Calculated properties

| formula | symmetry | system | functional | remark | result |
|---|---|---|---|---|---|
| Si–O scission (cluster: Si(CH3)2(OH)-OSi(OH)3, model for: low-k OSG, etchant: HF, solvent: water) | - | 3 extra explicit H2O, [etchant] = 1 M, associative pathway | ωB97M-V/SMD//B3LYP-D4 | this method missed its lab check | gas-phase electronic energy term in the Gibbs free energy barrier ΔG‡ at 25 °C 22.0 kJ mol⁻¹; solvation contribution to the Gibbs free energy of activation (implicit solvent, 25 °C) -6.5 kJ mol⁻¹; ZPE contribution to ΔG‡ at 25 °C 13.5 kJ mol⁻¹; thermal enthalpy part of the Gibbs energy barrier at 25 °C -4.2 kJ mol⁻¹; entropic barrier −TΔS‡ at 25 °C 59.9 kJ mol⁻¹ |
| wurtzite GaN | - | silicon atom occupying a nitrogen lattice site, total magnetization (μB): 1 for q = 0, 0 for q = -1 | HSE06 + one-dimensional multiphonon theory | from an extrapolated curve; other routes probably dominate; such values missed their lab check badly, and real capture can be far faster | direct NMP hole capture cross section, 300 K, charge state -1 8.4e-20 cm²; direct NMP hole capture cross section, 150 K, charge state -1 3.7e-20 cm²; direct NMP hole capture cross section, 450 K, charge state -1 3.4e-19 cm²; direct multiphonon hole capture coefficient at 300 K for the defect in charge state -1 8.5e-13 cm³/s; local Arrhenius activation energy of the cross-section for capturing a hole at charge -1, near 300 K 0.07 eV |
| Mo(110)-(2×1) with 0.5 ML of O in threefold hollow sites | - | C atom (bonded to 2 H and C, and to 3 Mo of the surface) of intact adsorbed C2H4, at a coverage of 0.89/nm² | r2SCAN+rVV10 | a bond of the surface opens | shortest C–H bond 1.09 Å; d_max(C–H) 1.11 Å; C-C bond distance 1.50 Å; shortest adsorbate–surface C–Mo distance 2.40 Å; largest C(adsorbate)–Mo(surface) bond distance 2.55 Å; z − z(top heavy atom of the adsorbate-free surface) 0.8 Å |
| dissociation of SnFCl into SnCl and F in the gas phase | - | - | PBE0-D3(BJ)//ωB97X-D3(BJ) | not checked against measurements | bond cleavage energy at 0 K 4.96 eV |
| *CoCl2 → *CoCl + *Cl on the Al/Co-terminated CoAl(110) facet | - | - | harmonic transition-state theory on optB88-vdW//rev-vdW-DF2 | the same calculation in rev-vdW-DF2 missed its lab check on barriers; it probably has a faster way to split; no saddle was found on the path | log10(k1/s⁻¹), forward step, T = 200 °C 13.0; log10(k1/s⁻¹), forward step, T = 300 °C 13.1; log10(k1/s⁻¹), forward step, T = 400 °C 13.1; log10 of the reaction probability per incident gas molecule at 300 °C 0.0 |
| the reaction CHNH* → CH* + NH* on Pt(111) | - | - | r2SCAN+rVV10//rev-vdW-DF2 | the same calculation in rev-vdW-DF2 missed its lab check | transition-state energy relative to the adsorbed reactant 1.62 eV |
| hydroxylated α-cristobalite SiO2(101) (single silanols, 4.9 OH/nm²) | - | F atom (bonded to B; F-B 1.37 Å; one of 2 alike) of intact adsorbed BF3, at a coverage of 0.61/nm² | r2SCAN on r2SCAN+rVV10 geometries | - | ground-state partial charge on F from Bader analysis -0.85 e; q_Bader(F) with the core hole (hole charge included) -0.01 e; core-hole-induced increase in the adsorbate's Bader electron count (overestimates CT) 0.09; spread of the F 1s initial-state shifts across like atoms (highest minus lowest) 0.10 eV |
| a-WO3 with 4.1 OH/nm² (W native oxide model) | - | reaction O-H* + MoOCl4 → O-MoCl4(OH)*, 10 Pa gas pressure, 1.46 nm² cell | transition-state theory on rev-vdW-DF2//r2SCAN+rVV10 | this method missed its lab check on sticking probabilities; one patch of a glass that a learned potential made; other bonds change too; the product can fall back, so it assumes a further step that takes 1 s; the saddle may be that of another motion; with estimated vibrations | log10 of net reaction events per site per second at 150 °C, disregarding competing reactions -12.1; log10 of net reaction events per site per second at 250 °C, disregarding competing reactions -12.6; log10 of net reaction events per site per second at 350 °C, disregarding competing reactions -12.8; log10 of net reaction events per site per second at 450 °C, disregarding competing reactions -13.0 |
| reaction NH2* → NH* + H* on Rh(111) precovered with 6.0 NH per nm² | - | in-plane cell area 1.01 nm² | rev-vdW-DF2 | - | N-H bond length in the transition state (breaking bond) 1.34 Å; imaginary frequency of the transition state (magnitude, rigid slab) 1207 cm^-1; q_Bader(ads) at the TS -0.42 e; ZPVE correction to the forward barrier height -0.23 eV |
| gaseous CClBrI | - | name: bromochloroiodomethyl radical | PBE0-D3(BJ)//ωB97X-D3(BJ) | - | IE_ad 7.76 eV |
| Ru (0001), bare | - | inhibitor layer of CF3C2H4SH (bound by CF3C2H4SH → C3H4SF3* + ½ H2), supercell area 1.57 nm², surface density 0.6 molecules per nm² | r2SCAN+rVV10 | - | mean sulfur-ruthenium bond length to the surface 2.29 Å; mean Bader charge of the largest adsorbed fragment of a molecule -0.29 e; change in the cell's dipole moment from the uninhibited surface (positive if its positive end points outward) 0.05 e Å |
| Cu | Fm-3m, No. 225 | free-standing 3.1 nm thick (111) film, thickness: 15 atomic layers, adsorbate: N (ordered, top side only), coverage: 9 atoms/nm² | RPBE on rescaled r2SCAN geometries | - | Fermi-level DOS normalized per conductor atom 0.334 states/(eV atom) |
| Ru (single atom) / free-standing pristine 1L GaS | - | - | rev-vdW-DF2 on r2SCAN+rVV10 geometries | not checked against measurements; a trap on the path costs more to leave; the highest hop lies on one face, not in the crossing | permeation barrier across the sheet, referenced to the landing site 0.12 eV |
| substrate-free HfO2 film with a thickness of 6 cation layers, cut parallel to the (010) plane of the polar Pca21 crystal | - | polar c axis, -3% in-plane biaxial strain, unpassivated | r2SCAN+rVV10 | not checked against measurements; the k-mesh can miss a band edge | depth of the bulk conduction band minimum below the mean vacuum level of the two faces 3.04 eV |
| one Cr atom on free-standing graphene with a six-atom hole (one ring) whose 6 rim atoms each carry one H | - | at the transition state for passing through | r2SCAN+rVV10 | - | E_def of the sheet 3.22 eV |
| the gas-phase dissociative ionization e⁻ + Mo(CO)(PF3) → Mo(CO)⁺ + PF3 + 2 e⁻ | - | - | B2GP-PLYP-D3(BJ)//ωB97X-D3(BJ) | not checked against measurements; a ground state's spin is unsure | minimum energy thermochemically required for the reaction at 0 K 8.17 eV |